compound & case & functional & remark & spin density integrated over the atom's Voronoi cell [electrons] \\
\hline
ferroelectric orthorhombic hafnium oxide & substitutional indium impurity at the hafnium site, charge -2, spin 1/2, about C1 symmetry, nucleus: Hf with 7 O at 2.03 to 2.29 Å, 3.67 Å from the atom with the most spin & r2SCAN on HSE06 geometries & this charge is never the stable one; the electron may be partly the host's own & 0.017 \\